Computed values

- rhombohedral HfMg2AsO6 (No. 146): DFT (r2SCAN) enthalpy of formation -2.63 eV atom⁻¹
- rhombohedral In2BaO4 (No. 166), lattice parameters set to BaBi2O4 values: rev-vdW-DF2 arithmetic mean of the Voigt and Reuss shear moduli 24.04 GPa, Young's modulus (Voigt–Reuss–Hill average) 57.96 GPa, C11 48.78 GPa, C12 10.24 GPa, C13 22.17 GPa
- orthorhombic Pb2IrLa (No. 63): DFT (r2SCAN) cell volume per atom 27.1 Å³/atom
- CdHg2Zn2Te5 (R3m): AM05 (remark: doubtful: it includes the strain energy of another functional's geometry) enthalpy of formation -0.30 eV atom⁻¹